DFT results

HSE06 hybrid DFT gives the (100) surface plane of LaRh₂P₂ (lanthanum rhodium phosphide) [I4/mmm] (4.1 Å thick) a WF of 3.93 eV. HSEsol predicts that the Zr-Ni-Cu compound Zr₄NiCu [P4/mcc] has a mean density of states in a window of roughly ±0.4 eV centred on E_F of 0.862 states/eV per atom. DFT-LDA gives a neutral In-site vacancy (site 2 of 7) in In₇NAs₆ [R3m] (calculated in a cell of 42 atoms) (remark: doubtful: the moment doesn't fit the electron count, so bands are partly filled on this k-mesh) a M_tot per cell of 1.923 μB and a maximum local spin moment of 0.518 μB. HSE06 hybrid DFT gives a (100)-oriented ordered In₂S₁.₅Se₁.₅ surface [C2] (19.6 Å thick) a valence band maximum below the vacuum level of 6.39 eV. rev-vdW-DF2 predicts that a nanosheet of MgSn₇O₈ (magnesium tin oxide) [Amm2] (1-layer-thick film) has an E_form of -1.49 eV atom⁻¹. r2SCAN meta-GGA gives the Fe-Ir compound FeIr₂ [P3̄m1] a volume of 13.6 Å^3/atom. PBEsol+D3(BJ) gives the neutral In self-interstitial in ordered In₀.₅Al₀.₅P₀.₇₅As₀.₂₅ [Fmm2] (32-atom supercell, referenced to the pure elements) (remark: doubtful: it includes the strain energy of another functional's geometry) an energy of formation of 3.48 eV. DFT-LDA gives Ba₃SrTaNbO₉ [P3m1] a volume of 14.9 Å^3/atom. HSE06 hybrid DFT predicts that Ge substituting for Al in Ag5Al [Pmmn] (1 in 4) has a mean density of states in a window of roughly ±0.4 eV centred on E_F of 0.248 states/eV per atom. SevenNet-l3i5 (machine-learned potential) predicts that Bi substituting for Se (next to 3 Zr) in HfZrS2Se2 [P2/m] (1 in 8) (remark: doubtful: it includes the strain energy of another functional's geometry) has a substitution energy E_sub of 2.54 eV. DFT (PBEsol) predicts that a neutral Au-site vacancy (site 2 of 3) in Mn-Au-Cu compound MnAu₅Cu₂ [Pbam] (calculated in a cell of 32 atoms) has a mean density of states in a window of roughly ±0.4 eV centred on E_F of 0.362 states/eV per atom, a degree of spin polarisation around E_F of -20.98 %, a M_tot per cell of 16.76 μB and a maximum local spin moment of 3.986 μB. optB88-vdW gives a neutral Mg-on-Sn antisite in Mg-Ag-Sn compound Mg₄Ag₃Sn [R3̄m] (calculated in a cell of 32 atoms) a mean density of states in a window of roughly ±0.4 eV centred on E_F of 0.292 states/eV per atom.